First-principles data

MgVF4 (space group Cmmm) was studied in r2SCAN+U, where its V quadrupolar coupling constant C_Q (absolute value) equals 0.798 MHz and its highest zero-field quadrupole resonance frequency of the V nuclei equals 0.161 MHz. La2Cu2Al (space group Immm) was studied in r2SCAN, where its Cu quadrupolar coupling constant C_Q (absolute value) equals 24.9 MHz, its highest zero-field quadrupole resonance frequency of the Cu nuclei equals 12.4 MHz, its Al-site V_zz equals 0.18 ×10²¹ V/m², its Al quadrupolar asymmetry parameter η_Q equals 0.98, its Al quadrupolar coupling constant C_Q (absolute value) equals 0.655 MHz and its highest zero-field quadrupole resonance frequency of the Al nuclei equals 0.174 MHz. Sr2CaCu2 (space group P4/mbm) was studied in r2SCAN, where its Ca quadrupolar coupling constant C_Q (absolute value) equals 0.768 MHz, its highest zero-field quadrupole resonance frequency of the Ca nuclei equals 0.165 MHz, its Cu-site V_zz equals 2.15 ×10²¹ V/m², its Cu quadrupolar asymmetry parameter η_Q equals 0.95, its Cu quadrupolar coupling constant C_Q (absolute value) equals 11.5 MHz and its highest zero-field quadrupole resonance frequency of the Cu nuclei equals 6.53 MHz. Cs2AgCuCl4 (space group Fddd) was studied in r2SCAN+rVV10, where its Cl quadrupolar coupling constant C_Q (absolute value) equals 12.9 MHz and its highest zero-field quadrupole resonance frequency of the Cl nuclei equals 7.38 MHz.